First-principles data

Compound & Space group & System & Theory & Remark & Result \\
\hline
Fe3Co5Pt2 & P4/mmm & - & GGA-PBE & - & DOS near E$_{F}$ (about ±0.4 eV) 0.832 states/eV per atom; spin polarisation near the Fermi level -54.25 %; maximum spin magnetic moment on a single atom 2.793 μB \\
CoFe & Cmmm & neutral Fe-on-Co antisite, 32-atom cell & GGA-PBEsol & - & DOS near E$_{F}$ (about ±0.4 eV) 0.876 states/eV per atom; spin polarisation near the Fermi level -56.27 %; net magnetic moment of the simulation cell (spin only) 70.33 μB; maximum spin magnetic moment on a single atom 2.594 μB \\
NiCu$_{2}$ & Immm & neutral V$_\text{Ni}$ defect, supercell of 27 atoms & r²SCAN & doubtful & DOS near E$_{F}$ (about ±0.4 eV) 0.705 states/eV per atom \\
YSc$_{2}$N$_{3}$ & P$\bar{3}$m1 & neutral V$_\text{Sc}$ defect, supercell of 24 atoms & GGA-PBEsol & - & DOS near E$_{F}$ (about ±0.4 eV) 0.357 states/eV per atom \\
beta-brass (CuZn) & - & Mg$_\text{Zn}$ defect, substituted fraction x = 1/16 & GGA-PBEsol & - & DOS near E$_{F}$ (about ±0.4 eV) 0.256 states/eV per atom \\
Zr2Rh & I4/mcm & - & r²SCAN & - & DOS near E$_{F}$ (about ±0.4 eV) 1.201 states/eV per atom \\
Ti2WSi6 & C222 & Mg substituting for Ti, 1 in 8 & r²SCAN & - & DOS near E$_{F}$ (about ±0.4 eV) 0.291 states/eV per atom \\
D023 ZrAl$_{3}$ & - & - & LDA & - & DOS near E$_{F}$ (about ±0.4 eV) 0.273 states/eV per atom \\
Cu$_{3}$Ag & P4/mmm & Au$_\text{Cu}$ defect (site 1 of 2), -2% equibiaxial strain parallel to (001), Au doping level 16.7% & PBEsol+D3(BJ) & - & DOS near E$_{F}$ (about ±0.4 eV) 0.286 states/eV per atom \\
HfMoC & P3m1 & neutral V$_\text{Mo}$ defect, supercell of 27 atoms & GGA-PBE & - & DOS near E$_{F}$ (about ±0.4 eV) 0.600 states/eV per atom \\
Hf$_{3}$Si$_{3}$P$_{8}$ & Imm2 & Zr$_\text{Hf}$ defect (site 1 of 2), substituted fraction x = 1/6 & optB88-vdW & - & DOS near E$_{F}$ (about ±0.4 eV) 0.310 states/eV per atom \\
TiMo7N8 & P3m1 & - & GGA-PBE & - & DOS near E$_{F}$ (about ±0.4 eV) 0.451 states/eV per atom \\
Ta4VC5 & R-3m & Mo substituting for Ta (site 2 of 2), 1 in 16 & GGA-PBE & doubtful: the cells may differ in a second way, such as a distortion that only some of them made, so their differences needn't come from the stated change & DOS near E$_{F}$ (about ±0.4 eV) 0.346 states/eV per atom \\
Ti2Nb2CN3 & I4/mmm & - & LDA & - & DOS near E$_{F}$ (about ±0.4 eV) 0.425 states/eV per atom \\
δ-AuSn & P6$_{3}$/mmc & - & GGA-PBE & - & DOS near E$_{F}$ (about ±0.4 eV) 0.352 states/eV per atom \\
ThIr$_{3}$B$_{2}$ & P6/mmm & - & GGA-PBEsol & - & DOS near E$_{F}$ (about ±0.4 eV) 0.368 states/eV per atom \\
Ti$_{2}$W$_{3}$CN$_{4}$ & P3m1 & - & GGA-PBEsol & - & DOS near E$_{F}$ (about ±0.4 eV) 0.376 states/eV per atom \\
CrTiCN & R3m & W$_\text{Ti}$ defect, +2% equibiaxial strain parallel to (0001), W doping level 25% & GGA-PBE & not the ground state; doubtful & DOS near E$_{F}$ (about ±0.4 eV) 0.466 states/eV per atom; spin polarisation near the Fermi level 24.94 % \\
GaInSb2 & P3m1 & - & rSCAN & - & DOS near E$_{F}$ (about ±0.4 eV) 0.029 states/eV per atom \\
Ga$_{2}$AlPSb$_{2}$ & P3m1 & Ge$_\text{Sb}$ defect (next to 1 Al and 3 Ga), substituted fraction x = 1/8 & SCAN & - & DOS near E$_{F}$ (about ±0.4 eV) 0.149 states/eV per atom \\
RbZnH$_{3}$ & Pm$\bar{3}$m & - & GGA-PBE & - & DOS near E$_{F}$ (about ±0.4 eV) 0.063 states/eV per atom \\
half-Heusler MgCuBi & F$\bar{4}$3m & - & PBE+D3 & - & DOS near E$_{F}$ (about ±0.4 eV) 0.192 states/eV per atom \\
pyrite-type PtBi$_{2}$ & - & - & GGA-PBEsol & - & DOS near E$_{F}$ (about ±0.4 eV) 0.363 states/eV per atom \\
Si$_{2}$GeC & P$\bar{4}$m2 & - & LDA & - & DOS near E$_{F}$ (about ±0.4 eV) 0.198 states/eV per atom \\